First-principles data

## gaseous OsO3, name: osmium trioxide
ωB97X-D3(BJ) results
zero point energy (ZPE): 0.248 eV

## freestanding (011)-oriented ZrO2 thin film 8 cation layers thick, cut from the ferroelectric orthorhombic Pca2_1 phase, polar axis along c, 3 O per surface replaced by 2 F each, per 38 Å² cell
r²SCAN+rVV10 results
remark: not checked against measurements
effective coordination number (ECoN) of cation layer 7 from the positive polar face: 6.5
effective coordination number (ECoN) of cation layer 8 from the positive polar face: 5.7

## NiSi [Pnma], freestanding [010]-oriented nanowire, 1 nm in diameter,, 22 atoms per unit cell, composition Ni11Si11, T = 300 K, transport along the wire axis
r2SCAN results
remark: not checked against measurements; another spin state competes
ballistic quantum conductance at ΔE_F = -0.2 eV: 6.17 G₀
ballistic quantum conductance at ΔE_F = -0.1 eV: 6.86 G₀
ballistic quantum conductance at ΔE_F = +0.1 eV: 5.94 G₀
ballistic quantum conductance at ΔE_F = +0.2 eV: 6.49 G₀

## aluminum adatom on the mixed aluminum–gold-terminated (10-1) face of AuAl in the P21/m structure, most stable ideal bulk termination, β = 92° cell setting
r2SCAN results
remark: this method missed its lab check on pure metals' adatoms; a lower path may exist; may depend on the cell's size; this ideal face wouldn't be stable in equilibrium
migration energy perpendicular to [010]: 1.18 eV

## Si [Fd-3m], brittle cleavage along a (111) sheet of Ti solutes occupying Si lattice sites, Γ_Ti = 1.95 nm⁻² (1 per 4 primitive 2D cells), cell charge q = 0, cleaved between atomic planes spaced by 2.36 Å
r2SCAN results
unrelaxed separation energy at an opening displacement of 0.25 Å: 0.231 J m-2
unrelaxed separation energy at an opening displacement of 0.45 Å: 0.595 J m-2
unrelaxed separation energy at an opening displacement of 0.6 Å: 0.899 J m-2
unrelaxed separation energy at an opening displacement of 0.65 Å: 1.002 J m-2
unrelaxed separation energy at an opening displacement of 0.9 Å: 1.498 J m-2
unrelaxed separation energy at an opening displacement of 1.4 Å: 2.306 J m-2

## the aqueous cleavage of the Si-Br bond of SiH2(SiH3)-Br (a cluster model of silicon after a halogen's etch) by HF2⁻, 3 further explicit waters, etchant at 1 mol/L, associative path
ωB97M-V/C-PCM//B3LYP-D4 results
remark: this method missed its lab check; rough, as its top isn't a saddle
free energy of activation ΔG_act (25 °C, max. rise from reactants or any prior minimum): 35.8 kJ/mol
log10 of the reaction rate per bond in 1/s from the Eyring equation at 25 °C with 1 M etchant: 6.5

## clean Cu(100) surface after uptake of 15.8 Br atoms/nm², reaction Br(g) → Br(surface), 1.01 nm² supercell
rev-vdW-DF2//r²SCAN+rVV10 results
remark: r2SCAN+rVV10 missed its lab check; a rebuilt layer, which a real surface needn't reach
coverage-averaged reaction energy, 0 → this coverage: -2.43 eV

## bcc Mo Σ33 (33.6°) asymmetric grain boundary (-2 -13 5)/(-3 -3 2) with an O interstitial, site no. 37 of 90 in order of increasing energy from a machine-learning potential, 0.72 solutes per nm²
RPBE results
remark: not checked against measurements
energy of segregation from the most favorable bulk Mo site (negative for exothermic segregation): -1.73 eV